First-principles data

Formula, Symmetry, System, Theory, Remark, Result
TlZnRhI6, P312, -, revPBE0, -, minimum optical phonon frequency ω_min at the Γ point (imaginary modes negative) 11.36 cm-1
AgBiSTe, "R3m, no. 160", -, r2SCAN, -, minimum optical phonon frequency ω_min at the Γ point (imaginary modes negative) 54.94 cm-1; mean electronic dielectric constant ε_∞ 19.72; zero-frequency electronic refractive index (directional average) 4.441
Ge4Sn2S4TeSe, "Cm, no. 8", ε_biax = -0.5% in the (001) plane, r2SCAN, doubtful: it relaxed to a cell whose proportions differ from the given one's by over 8%, minimum optical phonon frequency ω_min at the Γ point (imaginary modes negative) 45.81 cm-1
InGa3NAs3, "Amm2, no. 38", -, PBEsol, -, minimum optical phonon frequency ω_min at the Γ point (imaginary modes negative) 34.85 cm-1
BaLaSi2Ge2, "P-3m1, no. 164", -, PBEsol, -, minimum optical phonon frequency ω_min at the Γ point (imaginary modes negative) 73.52 cm-1; phonon resistivity ρ_ph perpendicular to c at T = 300 K 34.00 micro-ohm cm; 300 K lattice-scattering resistivity along c 95.79 micro-ohm cm; λ 0.835; electron mean free path (EMFP) at 300 K 3.857 nm
SrAg5, F-43m, at 2 GPa, PBEsol, -, minimum optical phonon frequency ω_min at the Γ point (imaginary modes negative) 57.53 cm-1
Zr3Rh2AuAl3, "P-62m, no. 189", -, PET-MAD-S 1.6 (machine-learned potential), -, minimum optical phonon frequency ω_min at the Γ point (imaginary modes negative) 96.03 cm-1
ordered K1.5Rb0.5S, "P-4m2, no. 115", at 0.5 GPa, LDA, -, minimum optical phonon frequency ω_min at the Γ point (imaginary modes negative) 76.80 cm-1